Computed values

ordered Hf₁.₅Ti₁.₅In in Immm by r2SCAN meta-GGA -> unscreened plasma frequency 2.81 eV, r.m.s. Fermi speed 2.79 ×10⁵ m/s, λ × ρ0 19.5 ×10⁻¹⁶ Ω m², smallest intraband plasma frequency 2.47 eV, max. plasma freq. 3.09 eV, ρ0λ along the best axis 14.8 ×10⁻¹⁶ Ω m²
Cs₂RbNpBr₆ in P2₁/c by r²SCAN+U -> normalized first moment of the occupied Np 5f projected density of states about the VBM -0.31 eV, Br 4p electron count per atom (filled states) 5.6, normalized first moment of the occupied Br 4p projected density of states about the VBM -2.29 eV
Rb₃TlO₂ in Pmmn by r²SCAN+rVV10 -> zz component of the Tl electric-field-gradient tensor in its principal axis system 69.9 ×10²¹ V/m², asymmetry parameter of the electric field gradient at Tl 0.35, zz component of the O electric-field-gradient tensor in its principal axis system 4.93 ×10²¹ V/m², asymmetry parameter of the electric field gradient at O 0.65, modulus of the oxygen nuclear quadrupole coupling e²Qq/h 3.05 MHz, highest pure quadrupole resonance frequency of oxygen 0.855 MHz
CaRhCu₄ in F4̄3m by r2SCAN meta-GGA -> zz component of the Ca electric-field-gradient tensor in its principal axis system 0.00 ×10²¹ V/m², zz component of the Rh electric-field-gradient tensor in its principal axis system 0.00 ×10²¹ V/m², zz component of the Cu electric-field-gradient tensor in its principal axis system -1.83 ×10²¹ V/m², asymmetry parameter of the electric field gradient at Cu 0.00, modulus of the copper nuclear quadrupole coupling e²Qq/h 9.75 MHz, highest pure quadrupole resonance frequency of copper 4.87 MHz